DFT results

At the r²SCAN level, In4Ga3P3As4 (R3m) (+1.5% uniaxial strain along [0001]) shows a cell volume per atom of 25.1 Å^3/atom.
At the DFT-LDA level, Cu3Au-type ScIr3 shows an electronic DOS in a window of about ±0.2 eV centered on the Fermi energy of 0.999 states/eV per atom and an avg. Fermi velocity v_F of 4.133 10⁵ m/s.
According to GGA-PBEsol, Mg3Ca intermetallic (Pm-3m) has an intrinsic resistivity at 300 K of 8.1 μΩ-cm.
According to PET-OMat-S (machine-learned potential), InGa4As5 (R3m) has an elastic stiffness coefficient c44 of 29.86 GPa, a ν_H of 0.250, an empirically predicted hardness H_V of 5.049 GPa, a longitudinal wave speed c_L in a polycrystal of 4.435 km/s, an aggregate shear-wave velocity V_S of 2.559 km/s and a Debye characteristic temperature from elastic data of 289.3 K.
According to SevenNet-l3i5 (machine-learned potential), Al2 As1 In3 Sb4 (R3m) has a Hill-averaged shear modulus G_H of 15.61 GPa, a modulus of elasticity (Hill average) of 41.76 GPa, an elastic stiffness coefficient c11 of 65.96 GPa, an elastic stiffness coefficient c12 of 32.54 GPa, an elastic stiffness coefficient c13 of 29.12 GPa and an elastic stiffness coefficient c33 of 72.62 GPa.
At the GGA-PBEsol level, CuHg2InS4 (copper mercury indium sulfide) (Cm) shows a Hill-averaged shear modulus G_H of 19.79 GPa, a modulus of elasticity (Hill average) of 53.80 GPa, a ν_H of 0.359, a longitudinal wave speed c_L in a polycrystal of 3.750 km/s, an aggregate shear-wave velocity V_S of 1.757 km/s and a Debye characteristic temperature from elastic data of 207.3 K.
At the M08-HX level, Cd4 Hg2 S1 Te5 (P3m1) ((0001) plane strained biaxially by +1%) shows a calculated band-gap energy of 2.53 eV.
According to MACE-MPA-0 (machine-learned potential), L10 CoPt (uniaxial strain ∥ [110]: -2.4%) has a lowest optical phonon frequency at Γ (imaginary shown as negative) of 136.6 1/cm.
According to WC, RbNa2LaI6 (rubidium sodium lanthanum iodide) (R3) has a heat of formation of -1.69 eV per atom.
According to GGA-PBEsol, Ba2Bi3 intermetallic (Immm) ((001) plane strained biaxially by -1%) has an electronic DOS in a window of about ±0.2 eV centered on the Fermi energy of 0.436 states/eV per atom, an E_strain of 2.062 meV/atom and a half-trace of the in-plane stress tensor (compression negative) of -0.896 GPa.
According to LAK, CaIn2O4 (Fd-3m) (remark: doubtful: it includes the strain energy of another functional's geometry) has a heat of formation of -2.37 eV per atom.
At the WC level, In3GaSb4 (indium gallium antimonide) (I-42m) (remark: without LO-TO splitting) shows a maximum zone-center phonon frequency (no LO-TO splitting) of 208 1/cm.